First-principles data

Calculations on the gas-phase dissociative ionization e⁻ + Ir(EtCp)(CO)2 → Ir(CO)2 + EtCp⁺ + 2 e⁻ with ωB97M-V//ωB97X-D3(BJ) (remark: not checked against measurements; a ground state's spin is unsure) yield a minimum energy thermochemically required for the reaction at 0 K of 11.97 eV. With LDA on r2SCAN+rVV10 geometries, we obtain for bismuth substituting for lead at the 180-degree domain wall on (100) in tetragonal PbTiO3 (strained to match SrTiO3 in a and b, defect carrying charge +1 at (0, 0, 0) in units of the non-polar parent's lattice vectors, sheet density of one defect per 65 Å² of wall, wall translated with a flat profile) (remark: not checked against measurements; may not be converged with the cell's length) an Eb of the pristine domain wall (same wall area) of 0.360 eV. With ωB97M-V//ωB97X-D3(BJ), we obtain for the splitting of a free IF2 molecule into neutral IF and F fragments (remark: not checked against measurements) a bond dissociation energy (BDE) at 0 K of 2.05 eV. Calculations on Fe diffusion by exchange with a vacancy in Ir [Fm-3m] (Ir-site substitutional–vacancy pair, vacancy also on the Ir site) with r²SCAN yield a net Bader charge of the Fe atom in the transition state of 0.81 e, a magnetic moment of Fe at the transition state of 2.99 Bohr magnetons, a relaxation volume at the saddle point of -4.0 Å3 and a nearest iron-iridium distance at the transition state of 2.37 Å. With r²SCAN, we obtain for monoclinic (P21/c) Hf0.5Zr0.5O2 with Er on 6.25% of the cation sites and compensating vacancies on 1.56% of the O sites (clamped to the polar phase's (001) plane at -2% biaxial strain, in its own lowest orientation, one quasi-random Hf15Zr15Er2O63 cell) (remark: not checked against measurements) a ⟨ε^S⟩, static relative permittivity of 17.6, a static ε^S33 in the film frame, long axis along the normal and twofold axis in the plane of 15.4, an average high-frequency dielectric constant ε∞ of 4.65, a lowest principal clamped static permittivity ε^S of 15.1, an intermediate principal static dielectric constant (strain-clamped) of 18.5 and a largest principal low-frequency dielectric constant, clamped (fixed strain) of 19.1. With scalar-relativistic MP2, we obtain for the Na–Ni pair (neutral atoms, isolated) (lowest-lying state found, central collision (b = 0), energy in the centre-of-mass frame) (remark: not checked against measurements; less sure, as one determinant describes the pair poorly) a closest-approach distance at 30 eV of 1.091 Å. With B3LYP-D4/C-PCM, we obtain for the aqueous cleavage of the Si-N bond of SiF3-N(SiH3)2 (a cluster model of silicon nitride) by water (helped by HF) (3 further explicit waters, etchant at 1 mol/L, associative path) (remark: this method missed its lab check; a structure keeps a stray imaginary mode; ωB97M-V's Si-N barriers are far below those from measured etch rates) an increase in Gibbs energy at 25 °C across the pair of points setting the barrier in ωB97M-V of 64.1 kJ/mol. Calculations on the gas-phase reaction TaO(OiPr)3 → TaO(OiPr)2 + OiPr with CCSD(T)//PBE0-D3(BJ) (remark: not checked against measurements) yield a bond dissociation enthalpy at 298 K of 500.2 kJ/mol.